DFT results

Within DFT-HSE06, Mn3PtN (P-4m2, tetragonal) is found to have a density of states within about 0.4 eV of the Fermi level of 0.292 states/eV per atom and a largest spin moment on one atom of 3.515 μB.